Simulation summary

With RPBE + transition-state theory with a kT/h prefactor, we obtain for a regular Hf-O bond near the interface of orthorhombic HfO2(100) on amorphous SiO2 (0.6 Å into the orthorhombic HfO2 from interface 1, total charge 0, reaction: Hf-O + H2 → Hf-H + H-O) (remark: one path at one site in one model; not checked against measurements) a log10 k_f (k_f in s⁻¹, ZPE-corrected) at 125 °C of -10.1, a log10 k_f (k_f in s⁻¹, ZPE-corrected) at 400 °C of -0.5, a log10(k_rev/s⁻¹) with zero-point energy correction at 125 °C of 4.0 and a log10(k_rev/s⁻¹) with zero-point energy correction at 400 °C of 7.9.
With r²SCAN + transition-state theory with a kT/h prefactor, we obtain for a regular O atom near the interface of nitrided SiO2 on the polar faces of 4H-SiC (1.5 Å into the amorphous SiO2 from interface 2, the C face, (000-1), of 4H-SiC against nitrided SiO2, total charge +1, reaction: H in a bond of the channel → H on the interface's O) (remark: one path at one site in one model; not checked against measurements) a log10 k_f (k_f in s⁻¹, ZPE-corrected) at 125 °C of 7.6, a log10 k_f (k_f in s⁻¹, ZPE-corrected) at 400 °C of 10.0, a log10(k_rev/s⁻¹) with zero-point energy correction at 125 °C of -5.9 and a log10(k_rev/s⁻¹) with zero-point energy correction at 400 °C of 2.0.
With r²SCAN + transition-state theory with a kT/h prefactor, we obtain for a threefold-coordinated Si atom with one dangling bond and three Si neighbours, near the interface between SiO2 and Si(001) (0.7 Å into the Si from interface 2, total charge 0, reaction: Si-H → bare Si + H in a nearby bond) (remark: one path at one site in one model; the same calculation in HSE06 missed its lab check) a log10 k_f (k_f in s⁻¹, ZPE-corrected) at 125 °C of -14.7 and a log10 k_f (k_f in s⁻¹, ZPE-corrected) at 400 °C of -3.2.
Calculations on a Si dangling bond back-bonded to three O atoms near the interface of SiO2 on Si0.5Ge0.5(001) strained to Si (3.6 Å into the amorphous SiO2 from interface 2, total charge 0, reaction: Si-H + H2O → Si-OH + H2) with r²SCAN+rVV10 + transition-state theory with a kT/h prefactor (remark: one path at one site in one model; an end point may not be fully relaxed; not checked against measurements) yield a log10 k_f (k_f in s⁻¹, ZPE-corrected) at 125 °C of -4.2 and a log10 k_f (k_f in s⁻¹, ZPE-corrected) at 400 °C of 3.0.
Calculations on intact Si–O bond near the amorphous Al2O3/amorphous SiO2 interface (0.4 Å into the amorphous Al2O3 from interface 1, total charge 0, reaction: Si-O + H2 → Si-H + H-O) with HSE06 + transition-state theory with a kT/h prefactor (remark: one path at one site in one model; more than one step, with one saddle converged; not checked against measurements) yield a log10 k_f (k_f in s⁻¹, ZPE-corrected) at 125 °C of -25.5, a log10 k_f (k_f in s⁻¹, ZPE-corrected) at 400 °C of -9.6, a log10(k_rev/s⁻¹) with zero-point energy correction at 125 °C of -14.1 and a log10(k_rev/s⁻¹) with zero-point energy correction at 400 °C of -2.8.
With RPBE + transition-state theory with a kT/h prefactor, we obtain for the near-interface arsenic dangling bond (backed by two gallium atoms and one aluminum atom) in a stack of Al2O3 on arsenic-terminated GaAs(001) (1.0 Å into the GaAs from interface 2, the lower As-terminated (001) face of GaAs against Al2O3, total charge 0, reaction: As-H → bare As + H on a nearby anion) (remark: one path at one site in one model; not checked against measurements) a log10 k_f (k_f in s⁻¹, ZPE-corrected) at 125 °C of -6.9, a log10 k_f (k_f in s⁻¹, ZPE-corrected) at 400 °C of 1.5, a log10(k_rev/s⁻¹) with zero-point energy correction at 125 °C of 10.0 and a log10(k_rev/s⁻¹) with zero-point energy correction at 400 °C of 11.4.
With RPBE + transition-state theory with a kT/h prefactor, we obtain for a Si dangling bond (backed by two Si and one O) near the interface of HfO2 on Si(001) (0.4 Å into the Si from interface 1, the upper (001) face of Si against HfO2, total charge 0, reaction: Si-H → bare Si + H in a nearby bond) (remark: one path at one site in one model; the same calculation in HSE06 missed its lab check) a log10 k_f (k_f in s⁻¹, ZPE-corrected) at 125 °C of -19.1 and a log10 k_f (k_f in s⁻¹, ZPE-corrected) at 400 °C of -5.8.
With RPBE + transition-state theory with a kT/h prefactor, we obtain for a near-interface N dangling bond back-bonded to three Ga for SiO2 on polar Al0.25Ga0.75N faces (1.0 Å into the Al0.25Ga0.75N from interface 2, the N face, (000-1), of Al0.25Ga0.75N against SiO2, total charge 0, reaction: N-H + H′2 → N-H′ + HH′) (remark: one path at one site in one model; not checked against measurements) a log10 k_f (k_f in s⁻¹, ZPE-corrected) at 125 °C of -32.3, a log10 k_f (k_f in s⁻¹, ZPE-corrected) at 400 °C of -13.6, a log10(k_rev/s⁻¹) with zero-point energy correction at 125 °C of -32.3 and a log10(k_rev/s⁻¹) with zero-point energy correction at 400 °C of -13.6.
With HISS + transition-state theory with a kT/h prefactor, we obtain for an O vacancy near the interface of Si4O5N2 on Si(001) (1.9 Å into the amorphous Si4O5N2 from interface 1, total charge 0, reaction: Si-Si + HF → Si-F + H-Si) (remark: one path at one site in one model; not checked against measurements) a log10 k_f (k_f in s⁻¹, ZPE-corrected) at 125 °C of 4.1, a log10 k_f (k_f in s⁻¹, ZPE-corrected) at 400 °C of 7.9, a log10(k_rev/s⁻¹) with zero-point energy correction at 125 °C of -16.7 and a log10(k_rev/s⁻¹) with zero-point energy correction at 400 °C of -4.3.
Calculations on an O vacancy near the interface of SiO2 on Si-strained Si0.75Ge0.25(001) (5.7 Å into the amorphous SiO2 from interface 1, total charge 0, reaction: Si-Si + HCl → Si-Cl + H-Si) with RPBE + transition-state theory with a kT/h prefactor (remark: one path at one site in one model; an end point may not be fully relaxed; may include a change elsewhere in the stack; more than one step, with one saddle converged; the reactants have a lower arrangement; not checked against measurements) yield a log10 k_f (k_f in s⁻¹, ZPE-corrected) at 125 °C of -5.0 and a log10 k_f (k_f in s⁻¹, ZPE-corrected) at 400 °C of 2.5.
Calculations on a Ge dangling bond (backed by two Ge and one O) near the interface of GeO2 on Ge(001) (0.9 Å into the Ge from interface 1, total charge 0, reaction: Ge-F + H2O → Ge-OH + HF) with HISS + transition-state theory with a kT/h prefactor (remark: one path at one site in one model; more than one step, with one saddle converged; not checked against measurements) yield a log10 k_f (k_f in s⁻¹, ZPE-corrected) at 125 °C of 2.6, a log10 k_f (k_f in s⁻¹, ZPE-corrected) at 400 °C of 7.0, a log10(k_rev/s⁻¹) with zero-point energy correction at 125 °C of 3.9 and a log10(k_rev/s⁻¹) with zero-point energy correction at 400 °C of 7.8.
Calculations on an interfacial O vacancy in Al-doped HfO2/SiO2 on Si(001) (0.8 Å into the amorphous SiO2 from interface 2, the first interface of SiO2 with HfO2, total charge 0, reaction: Si-Si + H2 → Si-H + H-Si) with HSE06 + transition-state theory with a kT/h prefactor (remark: one path at one site in one model; an end point may not be fully relaxed; may include a change elsewhere in the stack; more than one step, with one saddle converged; not checked against measurements) yield a log10 k_f (k_f in s⁻¹, ZPE-corrected) at 125 °C of -20.9 and a log10 k_f (k_f in s⁻¹, ZPE-corrected) at 400 °C of -6.9.
With r²SCAN+rVV10 + transition-state theory with a kT/h prefactor, we obtain for a regular Si-N bond near the interface of Si3N4 on Si(001) (1.8 Å into the amorphous Si3N4 from interface 1, total charge 0, reaction: among the atoms of Si-N + H2, a step that breaks H-H and forms Si-H, Si-H and N-H) (remark: one path at one site in one model; a more direct path may be much lower; not checked against measurements) a log10 k_f (k_f in s⁻¹, ZPE-corrected) at 125 °C of -7.8, a log10 k_f (k_f in s⁻¹, ZPE-corrected) at 400 °C of 0.9, a log10(k_rev/s⁻¹) with zero-point energy correction at 125 °C of 8.9 and a log10(k_rev/s⁻¹) with zero-point energy correction at 400 °C of 10.8.
With RPBE + transition-state theory with a kT/h prefactor, we obtain for the near-interface indium dangling bond (backed by two arsenic atoms and one oxygen atom) in a stack of HfO2 on indium-terminated InAs(001) (0.3 Å into the InAs from interface 1, the upper cation-terminated (001) face of InAs against HfO2, total charge 0, reaction: among the atoms of In• + HF, a step that breaks As-In and F-H and forms As-H) (remark: one path at one site in one model; a more direct path may be much lower; not checked against measurements) a log10 k_f (k_f in s⁻¹, ZPE-corrected) at 125 °C of 8.9, a log10 k_f (k_f in s⁻¹, ZPE-corrected) at 400 °C of 10.8, a log10(k_rev/s⁻¹) with zero-point energy correction at 125 °C of 4.4 and a log10(k_rev/s⁻¹) with zero-point energy correction at 400 °C of 8.1.
Calculations on an O vacancy defect near the interface of an amorphous Al2O3 film with a β-Ga2O3(-201) substrate (6.0 Å into the β-Ga2O3 from interface 2, total charge +1, reaction: H in the O vacancy → the vacancy + H on a nearby anion) with r²SCAN + transition-state theory with a kT/h prefactor (remark: one path at one site in one model; not checked against measurements) yield a log10 k_f (k_f in s⁻¹, ZPE-corrected) at 125 °C of -9.5, a log10 k_f (k_f in s⁻¹, ZPE-corrected) at 400 °C of -0.1, a log10(k_rev/s⁻¹) with zero-point energy correction at 125 °C of 4.3 and a log10(k_rev/s⁻¹) with zero-point energy correction at 400 °C of 8.0.
Calculations on a Ga dangling bond (back-bonds to two As and one O) near Al2O3 on In0.5Ga0.5As(001) with a cation-terminated surface (0.5 Å into the In0.5Ga0.5As from interface 1, the upper cation-terminated (001) face of In0.5Ga0.5As against Al2O3, total charge 0, reaction: among the atoms of Ga• + NH3, a step that breaks N-H and forms Ga-H and Al-O) with RPBE + transition-state theory with a kT/h prefactor (remark: one path at one site in one model; a more direct path may be much lower; not checked against measurements) yield a log10 k_f (k_f in s⁻¹, ZPE-corrected) at 125 °C of -3.4 and a log10 k_f (k_f in s⁻¹, ZPE-corrected) at 400 °C of 3.5.
Calculations on a vacant O site near the interface of (001)-oriented monoclinic ZrO2 on amorphous SiO2 (0.2 Å into the monoclinic ZrO2 from interface 1, total charge 0, reaction: the O vacancy + H2 → 2 H on its cations) with HSE06 + transition-state theory with a kT/h prefactor (remark: one path at one site in one model; not checked against measurements) yield a log10 k_f (k_f in s⁻¹, ZPE-corrected) at 125 °C of 3.4, a log10 k_f (k_f in s⁻¹, ZPE-corrected) at 400 °C of 7.5, a log10(k_rev/s⁻¹) with zero-point energy correction at 125 °C of -7.4 and a log10(k_rev/s⁻¹) with zero-point energy correction at 400 °C of 1.1.
With HSE06 + transition-state theory with a kT/h prefactor, we obtain for a •N≡Si2Ga center near the Si3N4 interface with polar Al0.25Ga0.75N surfaces (1.5 Å into the amorphous Si3N4 from interface 1, the metal face, (0001), of Al0.25Ga0.75N against Si3N4, total charge 0, reaction: N-H → bare N + H on a nearby anion) (remark: one path at one site in one model; not checked against measurements) a log10 k_f (k_f in s⁻¹, ZPE-corrected) at 125 °C of 9.8 and a log10 k_f (k_f in s⁻¹, ZPE-corrected) at 400 °C of 11.3.
Calculations on an O vacancy near the interface of SiO2 on polar GaN surfaces (3.0 Å into the amorphous SiO2 from interface 1, the Ga face, (0001), of GaN against SiO2, total charge 0, reaction: Si-Si + H2O → Si-OH + H-Si) with r²SCAN+rVV10 + transition-state theory with a kT/h prefactor (remark: one path at one site in one model; may include a change elsewhere in the stack; not checked against measurements) yield a log10 k_f (k_f in s⁻¹, ZPE-corrected) at 125 °C of 2.1, a log10 k_f (k_f in s⁻¹, ZPE-corrected) at 400 °C of 6.8, a log10(k_rev/s⁻¹) with zero-point energy correction at 125 °C of -8.6 and a log10(k_rev/s⁻¹) with zero-point energy correction at 400 °C of 0.4.
Calculations on regular Hf–O bond, near-interface, HfO2 on Ge(001) (1.8 Å into the amorphous HfO2 from interface 1, the upper (001) face of Ge against HfO2, total charge 0, reaction: among the atoms of Hf-O + HF, a step that breaks O-Hf, O-Hf, O-Hf, O-Hf, Hf-O and O-H and forms O-Hf and O-H) with RPBE + transition-state theory with a kT/h prefactor (remark: one path at one site in one model; a more direct path may be much lower; not checked against measurements) yield a log10 k_f (k_f in s⁻¹, ZPE-corrected) at 125 °C of -9.9, a log10 k_f (k_f in s⁻¹, ZPE-corrected) at 400 °C of -0.3, a log10(k_rev/s⁻¹) with zero-point energy correction at 125 °C of -15.0 and a log10(k_rev/s⁻¹) with zero-point energy correction at 400 °C of -3.4.
Calculations on the near-interface indium dangling bond (backed by two phosphorus atoms and one oxygen atom) in a stack of Al2O3 on indium-terminated InP(001) (0.4 Å into the InP from interface 2, the lower cation-terminated (001) face of InP against Al2O3, total charge +1, reaction: In-H + H in a bond of the channel → bare In + H2) with r²SCAN + transition-state theory with a kT/h prefactor (remark: one path at one site in one model; the bonds that change differ from those named; the reactants have a lower arrangement; not checked against measurements) yield a log10 k_f (k_f in s⁻¹, ZPE-corrected) at 125 °C of 5.7 and a log10 k_f (k_f in s⁻¹, ZPE-corrected) at 400 °C of 8.9.
Calculations on a regular O atom near the interface of amorphous Al2O3 on SnO(001) (6.0 Å into the amorphous Al2O3 from interface 1, total charge +1, reaction: O-H → H on another O, sought towards the channel's middle) with HISS + transition-state theory with a kT/h prefactor (remark: one path at one site in one model; not checked against measurements) yield a log10 k_f (k_f in s⁻¹, ZPE-corrected) at 125 °C of 5.2 and a log10 k_f (k_f in s⁻¹, ZPE-corrected) at 400 °C of 8.6.
With HSE06 + transition-state theory with a kT/h prefactor, we obtain for an N DB with three Ga back bonds near the Al2SiO5/(0001) GaN interface (1.0 Å into the GaN from interface 2, the N face, (000-1), of GaN against Al2SiO5, total charge 0, reaction: N-H → bare N + H on a nearby anion) (remark: one path at one site in one model; not checked against measurements) a log10 k_f (k_f in s⁻¹, ZPE-corrected) at 125 °C of -10.1 and a log10 k_f (k_f in s⁻¹, ZPE-corrected) at 400 °C of -0.4.